Simulation summary

Compound  Space group  Theory  Density [g/cc]  ΔE vs. competing phases [meV per atom]
Tm2GeO5  P21/c  HSE06  7.87  -2